{"formula": "Hf2CuSi2", "sg": "C2/m", "case": "(20-1) surface", "xc": "learned potential, on a structure that it relaxed and DFT didn't", "E_ads of CO (MLIP energy and geometry, no DFT relaxation) [eV]": -1.02}
{"formula": "Nb1 Ti2 Zn1", "sg": "No. 225", "case": "(110) slab", "xc": "learned potential, on a structure that it relaxed and DFT didn't", "E_ads of CO (MLIP energy and geometry, no DFT relaxation) [eV]": -2.54}
{"formula": "rock-salt HfC", "sg": "No. 225", "case": "(100) slab", "xc": "learned potential, on a structure that it relaxed and DFT didn't", "E_ads of CO (MLIP energy and geometry, no DFT relaxation) [eV]": -1.07}
{"formula": "Hf1 Ru2 Zr1", "sg": "No. 225", "case": "(110) slab", "xc": "learned potential, on a structure that it relaxed and DFT didn't", "E_ads of CO (MLIP energy and geometry, no DFT relaxation) [eV]": -2.05}
{"formula": "Ta4MoC4", "sg": "I4/m", "case": "(001) surface", "xc": "learned potential, on a structure that it relaxed and DFT didn't", "E_ads of CO (MLIP energy and geometry, no DFT relaxation) [eV]": -1.79}
{"formula": "L12 VAl3", "sg": "Pm-3m", "case": "(111) surface", "xc": "learned potential, on a structure that it relaxed and DFT didn't", "E_ads of CO (MLIP energy and geometry, no DFT relaxation) [eV]": -1.15}
{"formula": "Ag2GaAlO4", "sg": "P-3m1", "case": "(10-10) surface", "xc": "learned potential, on a structure that it relaxed and DFT didn't", "E_ads of CO (MLIP energy and geometry, no DFT relaxation) [eV]": -0.33, "E_ads of NH3 (MLIP energy and geometry, no DFT relaxation) [eV]": -0.98, "E_ads(CO) − E_ads(NH3) (MLIP energies, MLIP-relaxed geometry, no DFT relaxation) [eV]": 0.66}
{"formula": "Ti3Ni4Si4", "sg": "Immm", "case": "(121) surface", "xc": "learned potential, on a structure that it relaxed and DFT didn't", "E_ads of CO (MLIP energy and geometry, no DFT relaxation) [eV]": -1.50}